## (101) surface of non-polar orthorhombic (Pbcn) HfO2, with water at a chemical potential of -1.5 eV from a free molecule's energy at 0 K, lowest termination found
r²SCAN+rVV10 results
remark: this method missed its lab check
surface energy: 1.70 J/m²

## dissociation of adsorbed CH2COH into adsorbed CH2CO and H on Ir(111)
rev-vdW-DF2 results
remark: not checked against measurements
ΔE_rxn (species adsorbed separately): -0.07 eV

## gas-phase dissociative ionization e⁻ + CuCl(CNMe) → Cu(CNMe) + Cl⁺ + 2 e⁻, CNMe: methyl isocyanide
CCSD(T)//ωB97X-D3(BJ) results
remark: not checked against measurements
thermochemical threshold Eth(0 K): 18.24 eV

## amorphous InGaZnO4 of low density (4.75 g/cm³), Zn atom (bonded to 3 O at 1.86 to 1.97 Å), defect-free, quenched sample 1
HSE06 on r²SCAN geometries results
remark: such values missed their lab check; a learned potential made the glass
⁶⁷Zn quadrupole coupling constant (C_Q): 50.6 MHz

## bare rutile TiO2(110), ordered monolayer of the phosphonic acid C12H27O3P (R-PO(OH)2 → RPO3H* + H*, R = dodecyl, H* on a surface anion), molecules packed at 2.61 per nm², 1 to a cell
rev-vdW-DF2 results
remark: this kind of calculation missed its lab check; sensitive to the slab's thickness; such tilts were far too large
cant angle of the chains from the surface normal: 63 °

## clean (110) surface of tungsten, (cyclopentadienyl)tris(dimethylamido)hafnium adsorbed on a full inhibitor layer of trimethoxy(phenyl)silane (bound by SiPh(OMe)3 → SiC9H13O3* + ½ H2; 1.3 per nm²), less one molecule per cell,, supercell area of 1.48 nm²
rev-vdW-DF2//r²SCAN+rVV10 results
remark: not checked against measurements
adsorption energy for molecular (undissociated) adsorption, negative if favorable: -1.41 eV

## zinc-blende BP, Na at an interstitial site (Na_{i}), q = +1, defect density 1×10²⁰ cm⁻³, without phonon-carrier scattering
HSE06 (partly with r²SCAN force constants) + T-matrix and Boltzmann transport results
remark: the same calculation in r2SCAN missed its lab check on dopants that give free carriers
lattice thermal conductivity suppression (1 − κL/κL,0) at 300 K: 51 %
increase in inverse thermal conductivity at 300 K: 1.9 m K/kW

## c-ZrO2 (110) slab in vacuum (Fm-3m, 12 cation layers), bare surfaces, constrained to its original symmetry
r²SCAN+rVV10 results
remark: not checked against measurements; keeps its phase only while its symmetry is held
out-of-plane distance between metal-ion layers 1 and 2, numbered from each free surface and averaged over the two: 1.375 Å
out-of-plane distance between metal-ion layers 2 and 3, numbered from each free surface and averaged over the two: 2.081 Å
out-of-plane distance between metal-ion layers 3 and 4, numbered from each free surface and averaged over the two: 1.653 Å
out-of-plane distance between metal-ion layers 4 and 5, numbered from each free surface and averaged over the two: 1.889 Å
out-of-plane distance between metal-ion layers 5 and 6, numbered from each free surface and averaged over the two: 1.736 Å
out-of-plane distance between metal-ion layers 6 and 7, numbered from each free surface and averaged over the two: 1.849 Å